DFT results

Co3TeO8 [P1]
functional: r²SCAN+U
energy above the convex hull: 82 meV per atom
theoretical density: 6.45 g/cm³
DFT+SOC formation energy: -1.051 eV atom⁻¹

ordered Zr0.75Ti0.25O2 [I-42m]
functional: HSE06
computed smallest direct gap: 5.20 eV
computed band gap in the presence of spin-orbit coupling: 5.12 eV

Sr2ZrIrO6 [Fm-3m]
functional: r2SCAN
magnetic moment: 0.10 Bohr magnetons per atom

SrNb4O6 (strontium niobium oxide) [P4/mmm]
functional: r2SCAN
interband ε_2 at 0.5 eV: 5.8
interband ε_2 at 0.75 eV: 5.8
interband ε_2 at 1 eV: 5.8
interband ε_2 at 1.25 eV: 10
interband ε_2 at 1.5 eV: 10
interband ε_2 at 2 eV: 14

Ba2YInO5 [Cmc21]
functional: r2SCAN
electron mass parallel to the b-axis: 0.40 m₀
electron effective mass along the a axis: 0.42 m₀
electron effective mass along the c axis: 0.47 m₀

intermetallic ZrIrSn [F-43m]
functional: r2SCAN
Zr-4d N(E_F) per eV per Zr atom: 2.18
Ir-5d N(E_F) per eV per Ir atom: 0.91
Sn-5s N(E_F) per eV per Sn atom: 0.020
Sn-5p N(E_F) per eV per Sn atom: 1.37

intermetallic CaY3Co [Pm-3m]
functional: r2SCAN
D(E_F): 1.24 per eV per atom

Sr8Rh3IrO16 [I-4]
functional: r2SCAN
magnetic moment: 0.14 Bohr magnetons per atom